Calculations on BeZnS2(010) (Cm) (t_film = 3.6 Å) with BEEF-vdW yield an electron affinity of 3.11 eV.
With r2SCAN+D3(BJ), we obtain for a two-dimensional structure of HgGaTeI (P3m1) (layer count 2) (remark: doubtful) an electron affinity of 3.71 eV.
Calculations on Hf(Y) in a sheet of yttrium iodide (1 of 8 replaced) with LDA yield an electron affinity of 4.08 eV.
Calculations on neutral V(Se) (next to 1 Pt and 2 Sn) in a sheet of Sn2PtS4Se2 (periodic cell with 27 atoms) with rev-vdW-DF2 (remark: doubtful) yield an electron affinity of 5.06 eV.